Simulation summary

the gas-phase ion-pair formation e⁻ + ZnMeCl → ZnMe⁺ + Cl⁻ + e⁻ was studied in PBE0-D3(BJ)//ωB97X-D3(BJ) (remark: not checked against measurements), where its Eth (thermochemical, 0 K) equals 8.40 eV.
the 180° domain wall parallel to (11-20) in Al0.750Ga0.250N (wurtzite, P6_3mc) (armchair-type inversion domain boundary, one disorder realization with 240 sites) was studied in r2SCAN+rVV10 (remark: not checked against measurements), where its σDW equals 328 mJ/m² and its mean Eb for domain wall motion by one step, wall kept flat equals 310 mJ/m².
Within ωB97M-V//ωB97X-D3(BJ), the gas-phase dissociative ionization e⁻ + Hf(NMe2)(OH) → Hf(NMe2)⁺ + OH + 2 e⁻ (remark: not checked against measurements) is found to have an Eth (thermochemical, 0 K) of 11.51 eV.
Within LDA on rescaled PBEsol geometries, the close-packed B-type step (triangular microfacet) on the (111) surface of Cu (space group No. 225) (single-layer height, without reconstruction) (remark: not checked against measurements; fitted to a few narrow terraces) is found to have a step-step interaction coefficient A (energy per unit length A/w², terrace width w) of 221 meV Å.
Within ωB97M-V/C-PCM//B3LYP-D4, the aqueous cleavage of the Ge-Ge bond of GeH3-GeH3 (a cluster model of germanium) by F⁻ (direct reaction in 1 M etchant without forming an adduct, 3 extra explicit solvent waters) (remark: this method missed its lab check; ωB97M-V's barriers for Ge and SiGe are far above those from measured etch rates) is found to have a Δ‡G at 25 °C (greatest increase from the reactants or any preceding local minimum) of 142.1 kJ mol⁻¹ and a log10 of the Eyring rate constant per bond (s⁻¹) at 25 °C and 1 M etchant of -12.1.
The reaction O-H* + HfCl4 → O-HfCl3* + HCl at a full inhibitor layer of 1,3-diisopropylimidazol-2-ylidene (bound by IiPr + H* → C9H17N2*; 0.7 per nm²) on amorphous SiO2 with 4.1 OH per nm² (1.45 nm² cell) was studied in ωB97M-V//r2SCAN+rVV10 (remark: not checked against measurements; one patch of a glass that a learned potential made; the slab has a lower form), where its ΔE‡ relative to the separated reactants equals -1.44 eV, its Ea from the adsorbed state equals 1.24 eV, its shift of the transition-state energy by the inhibitor, inhibited less uninhibited surface, each at its best site equals -0.73 eV, its reaction energy to the adsorbed products, relative to the separated reactants equals -2.34 eV and its reaction energy to the fully separated products, referenced to the separated reactants equals -2.01 eV.
The band of the antisymmetric Si-C stretch of CH3 bonded to Si (mixed with the rock of CH3 bonded to Si; 2 modes per cell) at the reacting site after the step O-H* + SiMe3Cl → O-SiMe3* + HCl on hydroxylated α-Al2O3(0001), with 15.3 bridging OH per nm² (1.4 nm² cell) was studied in r2SCAN+rVV10 (remark: the product may have lower forms), where its ⟨d⟩ of the stretching bonds equals 1.881 Å, its longitudinal Cartesian force constant between the bonded atoms equals 13.8 eV/Å² and its relative contribution of the named vibration to the band equals 55 %.
Within transition-state theory on rev-vdW-DF2//r2SCAN+rVV10 (no better than guessing on published processes), the initial uptake of bis(ethylcyclopentadienyl)ruthenium after the inhibitor aniline (100 Pa; a layer with a one-molecule gap in each cell wherever it stays) on bare W(110) vs. methylated amorphous SiO2 standing in for SiOCH, σ(Si-CH3) = 2.8 nm⁻², σ(OH) = 1.4 nm⁻² (p_precursor = 10 Pa) (remark: this method missed its lab check on sticking probabilities; first steps on ideal surfaces, not a film's selectivity; one patch of a glass that a learned potential made; the limits are for a further step that takes 1 s or no time; the slab may have a lower form; this approach missed its lab check on selectivity; uptake on SiOCH is rough; uptake on W(110) may be too high) is found to have a log10 uptake-rate ratio, W(110) over SiOCH, at 150 °C (lower bound) of 19.1 and an upper end of the range of log10(rate on W(110) / rate on SiOCH) for uptake at 150 °C of 22.0.
Bi on Sn's site in free-standing monolayer 1T-SnSe2 was studied in HSE06 (remark: the defect holds the carrier little better than the perfect sheet does; such values missed their lab check), where its (+/2+) charge transition level above the VBM equals -0.60 eV, its (+/2+) charge transition level below the CBM equals 2.12 eV and its vacuum-aligned ε(+2/+1) equals -7.18 eV.
A Zn atom (bonded to 5 O at 1.90 to 2.27 Å) in amorphous InGaZnO4 of low density (5.53 g/cm³) (defect-free, quenched sample 4) was studied in r2SCAN with semicore states (remark: such values missed their lab check; a learned potential made the glass), where its electric quadrupole interaction constant C_Q(⁶⁷Zn) equals -21.3 MHz.
Within r²SCAN, the 13 O atoms (those within 4 Å of the defect) at an O vacancy holding one H (charge +1; as H on metal; the missing O was bonded to 1 In, 2 Ga and 1 Zn; nearest metals Ga at 1.8 Å, Zn at 2.0 Å, Ga at 2.3 Å, In at 2.6 Å and In at 3.3 Å) in amorphous oxide with a metal composition of In:Ga:Zn = 2:1:3 (remark: not checked against measurements; a learned potential made the glass; without the cell's charged background, about 0.2 eV higher per unit of positive charge) is found to have a mean initial-state O 1s core-level shift (CLS) in binding energy vs. the same atoms without the defect of 0.01 eV.
Within DD-PBE0 on HSE06 geometries, Si on Ga's site next to a vacancy of Ga in wurtzite GaN (space group P63mc) (charge +1, spin 3/2, about C1 symmetry, nucleus: N with 3 Ga at 1.92 to 1.94 Å, 3.6 Å from the atom with the most spin, mean of 2 alike) (remark: a state with opposed spins is lower; the ground state is unsure) is found to have a ¹⁴N isotropic hyperfine coupling constant of 10.7 MHz, a dipolar hyperfine coupling T of ¹⁴N (A∥ = A_iso + 2T) of 12.7 MHz, an e²Qq/h (¹⁴N) of 4.14 MHz and a local spin population from Voronoi analysis of 0.840 electrons.
A Zn atom (bonded to 4 O at 1.95 to 2.00 Å) (the higher in coupling of 2 such) in a-In-Zn-O (cation ratio In:Zn = 1:2) (sample 1, generated by quenching, no defect introduced) was studied in r²SCAN (remark: such values missed their lab check; a learned potential made the glass; the sign means little, as η is near 1), where its electric quadrupole interaction constant C_Q(⁶⁷Zn) equals 10.6 MHz and its quadrupolar asymmetry parameter ηQ equals 0.91.
the second transition state in the aqueous cleavage of the Si-O bond of SiH(OSiH3)2-OSiH3 (a cluster model of hydrogen silsesquioxane) by HF (3 further explicit waters, etchant at 1 mol/L, associative path; at this point: H transfer) was studied in B3LYP-D4/C-PCM, where its Si–O distance to the leaving group equals 1.868 Å and its imaginary frequency magnitude equals 540 cm-1.
a smooth, adsorbate-free (100)-oriented BCC W surface (surface cell area 161 Å²) was studied in LAK + Boltzmann transport (remark: the same calculation in r2SCAN missed its lab check; the bare face reconstructs in this cell), where its non-specularity 1 − p of electron scattering (0 if specular) equals 0.361, its dρ/d(1/t) per surface in the thick-film limit equals 8.27 μΩ cm nm, its pre-relaxation diffuseness 1 - p of electron scattering (0 if perfectly specular) equals 0.586 and its thickness-normalized surface resistivity contribution, Δρ·t per surface, thick film, hypothetical perfectly diffuse surface equals 22.93 μΩ cm nm.
Within rev-vdW-DF2, SiFI2* dissociation to SiI2* and F* on C54-phase TiSi2(131) with mixed Si/Ti termination (indexed with a < b < c) (remark: the barrier may be far too high, as the path may not begin at the reactant's lowest pose; further bonds break past the saddle) is found to have a breaking F-Si bond distance at the TS of 2.47 Å, a ν‡ (magnitude of the imaginary frequency, fixed slab) of 102 cm-1, a net atomic Bader charges summed over the adsorbate in the transition state of -0.93 e and a zero-point energy correction to the forward activation energy of -0.02 eV.
A C atom (in C2H5O; bonded to 2 H, O and C) of reacted Si(OEt)4 (split into C6H15O3Si (on Mo and O) and C2H5O (on Mo)) on p(2×1)-O/Mo(110) (0.5 ML, threefold hollow) (adsorption density 0.89 nm⁻²) was studied in r2SCAN+rVV10 (remark: other products may be lower), where its length of the C–H bond equals 1.09 Å, its length of the C–O bond equals 1.45 Å, its length of the C–C bond equals 1.51 Å and its height z (z = 0 at the top heavy atom of the adsorbate-free surface) equals 1.7 Å.
Within HSE06 on r2SCAN geometries, a Ga atom (bonded to 5 O; 3.58 Å from the defect) at an O vacancy holding two H (charge +2; as one H on metal and a hydroxyl; the missing O was bonded to 1 Ga and 3 Zn; nearest metals Zn at 1.8 Å, Zn at 1.9 Å, Zn at 2.1 Å, Ga at 2.4 Å and In at 3.4 Å) in amorphous oxide with a metal composition of In:Ga:Zn = 1:2:1 (remark: such values missed their lab check; a learned potential made the glass) is found to have a ⁷¹Ga QCC (C_Q) of 11.9 MHz.
Within HSE06, an extra hydrogen atom in an interstitial position near the Al2O3/SiC(0001) boundary (4H polytype) (2.0 Å into the amorphous Al2O3 from interface 1, the Si face, (0001), of 4H-SiC against Al2O3, bonded to 1 O at charge +1, bonded to 2 Al at charge -1, Fermi level at the VBM of 4H-SiC, against H2 molecules) (remark: one site in one model; not checked against measurements) is found to have a ΔHf (q = +1) of -1.38 eV and a ΔHf (q = -1) of 3.44 eV.
thermal atomic layer deposition of iridium from [Ir(C2H4)2(acac)] and O3 on the Ir(111) surface (doses: 10 Pa for 2 s then 100 Pa for 10 s, with 5 s purges, acac: acetylacetonate) was studied in a mean-field microkinetic model on rev-vdW-DF2 (worse than guessing on published processes) (remark: this model missed its lab check; the model has no sink for the precursor's carbon, so any that stays limits growth; saturation is unsure, as dense layers rebuild the surface; self-limited growth), where its net Ir loading per cycle at T = 200 °C equals 2.0 atoms/nm² and its net Ir loading per cycle at T = 300 °C equals 2.4 atoms/nm².
the reaction RuOF4(g) + 1/3 (CH3)3CNH2(g) → Ru(s) + 2/3 CF2O(g) + 1/3 HCN(g) + 1/3 CO(g) + 1/3 H2(g) + 8/3 HF(g) was studied in optB88-vdW//rev-vdW-DF2 (remark: this method missed its lab check, putting depositions too far uphill), where its ΔE_rxn (electronic) equals -1.54 eV, its thermodynamic driving force as ΔG of reaction at 200 °C, each gas at 1 bar equals -3.74 eV, its thermodynamic driving force as ΔG of reaction at 300 °C, each gas at 1 bar equals -4.15 eV and its thermodynamic driving force as ΔG of reaction at 400 °C, each gas at 1 bar equals -4.57 eV.
the gas-phase reaction Ta(NEt2)5 → TaH(NEt2)4 + EtN=CHMe was studied in transition-state theory on PBE0-D3(BJ) (remark: not checked against measurements), where its log10 k∞ (s⁻¹) at 200 °C equals -4.2, its log10 k∞ (s⁻¹) at 300 °C equals -1.2 and its log10 k∞ (s⁻¹) at 400 °C equals 1.0.
Within r2SCAN+rVV10, an antiparallel bilayer of PtS2 with its upper layer shifted 5/12 of the cell's long diagonal from AbC CbA stacking (at +2% biaxial strain, sites lettered from the bottom, anions in capitals, AbC AcB is at 1/3) (remark: not checked against measurements) is found to have a relative energy ΔE (reference: AbC AcB stacking) of 14.47 meV per unit cell, an interlayer spacing d (between the facing atomic planes) of 2.937 Å and a ΔV (top vacuum − bottom vacuum) of 65.3 mV.
Within HSE06, W on Hf's site in monoclinic HfO2 (space group P21/c) (in its lowest form at each charge) (remark: not checked against measurements) is found to have a min eig(Pij), elastic dipole tensor, q = +2, EF − E_VBM = 0 (positive for expansion) of -12.4 eV, a second-largest principal value of the elastic dipole tensor Pij at q = +2 with the Fermi level at the valence band edge (positive sign for expansion) of -4.9 eV and a largest elastic dipole eigenvalue at charge +2, Fermi energy at the valence-band maximum (positive if the lattice expands) of -0.7 eV.
Within r2SCAN+rVV10, one Rh atom on a free-standing pristine PtS2 monolayer with the octahedral 1T structure (at the saddle point for penetration through the sheet) is found to have a distance from the sheet's mid-plane of 0.21 Å, an atoms-in-molecules (AIM) charge on Rh of 0.43 e, a local magnetic moment on the Rh atom from Hirshfeld partitioning of 0.31 μ_B, a total spin moment M_tot of 1 μ_B, a distance of closest approach between Rh and S atoms of 2.21 Å and a distance of closest approach between Rh and Pt atoms of 2.58 Å.
Within r²SCAN, F on O's site in amorphous In-Ga-Zn oxide (In:Ga:Zn = 1:4:1) (at an O site originally bonded to Ga at 1.83 Å, Ga at 1.92 Å, Ga at 2.15 Å, Fermi level at the conduction band minimum, against ½F2 and ½O2) (remark: a learned potential made the glass; not checked against measurements; one site in one model; in a larger cell the conduction band may take its electrons) is found to have a charged-state formation energy (q = -1) of 0.71 eV.
Within r²SCAN, a substitutional nitrogen dopant adjacent to carbon in an interstitial position (N_Si–C_i) in diamond cubic Si (q = -1) (remark: such values missed their lab check; one k-point can split like atoms by about 0.3 eV; the frozen core may make Si's shifts 10 to 20% too large) is found to have a ΔEB(Si 2p) w.r.t. perfect bulk (initial-state approx., 1 atom, 3.2 Å from defect center) of -0.43 eV, an initial-state Si 2p core-level binding-energy shift relative to the perfect crystal (single atom 3.7 Å from the defect center, lower value of the 2 inequivalent sites at that distance) of -0.38 eV, a Si 2p BE(defective) − BE(pristine), initial state only, single atom, higher-valued of 2 kinds of site at 3.7 Å from the defect centre of -0.15 eV, a ΔEB(Si 2p) w.r.t. perfect bulk (initial-state approx., 1 atom, 3.8 Å from defect center) of -0.41 eV, an initial-state Si 2p BE shift vs. the perfect crystal (avg. of 2 atoms, 4.4 Å from defect center) of -0.40 eV and a ΔEB(Si 2p) w.r.t. perfect bulk (initial-state approx., 1 atom, 4.7 Å from defect center) of -0.32 eV.
IrAl(110), Al/Ir-terminated: cyclo[C(CCH)CHCHCHCH]* → cyclo[C(CCH)CCHCHCH]* + H* was studied in harmonic transition-state theory on RPBE//rev-vdW-DF2, where its log10 of the forward rate constant in s⁻¹ at 200 °C equals 9.1, its log10 of the forward rate constant in s⁻¹ at 300 °C equals 9.8, its log10 of the forward rate constant in s⁻¹ at 400 °C equals 10.3 and its common logarithm of the rate constant of the back reaction in s⁻¹ per site, at 300 °C and unit coverages equals 6.8.
Within B3LYP-D4/C-PCM with no outer waters, aqueous [Si(C3H4O3)(OH)3]⁻ (trigonal bipyramidal, singlet, ligand bound by 1 alcohol O and 1 carboxyl O; ligand, in any protonation state: L-lactate) is found to have a highest harmonic frequency of 3839 cm-1.
Within ωB97M-V//ωB97X-D3(BJ), gaseous Ni(OH)2 (name: dihydroxonickel) is found to have an energy change on structural relaxation of the cation after vertical ionization of -0.31 eV and an anion relaxation energy (E_relaxed − E_neutral geometry) of -0.23 eV.
Bis(cyclopentadienyl)ruthenium adsorbed on a full inhibitor layer of butanethiol (bound by BuSH → C4H9S* + ½ H2; 5.6 per nm²) on clean TiN(100) surface (surface cell area 1.78 nm², p = 10 Pa) was studied in transition-state theory on r2SCAN+rVV10 (remark: not checked against measurements; the reference layer relaxed to a lower form; with estimated vibrations), where its log10 θeq of the intact molecule at 250 °C, neglecting reactions equals -8.8.
Within LAK on r2SCAN geometries, an O atom (bonded to 3 In at 2.02 to 2.08 Å) in amorphous In-Ga oxide (In:Ga = 3:1) (defect-free, quenched sample 1) (remark: such values missed their lab check; a learned potential made the glass) is found to have a nuclear quadrupole coupling constant C_Q of ¹⁷O of 4.89 MHz.